Calculated properties

single magnesium adatom at the B-type step edge, with its triangular microfacet, on aluminum (111); r²SCAN+rVV10 (remark: this method missed its lab check on barriers); hopping activation energy on the upper side of the step, on the terrace: 0.064 eV; step-edge diffusion barrier (hopping along the step's foot): 0.290 eV; interlayer hopping barrier E<sub>a</sub>, upper step edge → lower terrace: 0.154 eV; Ehrlich-Schwoebel (ES) barrier, hopping mechanism, as descent saddle minus terrace saddle: 0.185 eV; step-descent barrier by exchange, from the upper step edge: 0.066 eV; saddle-point energy for step descent by exchange relative to the terrace-diffusion saddle point: 0.098 eV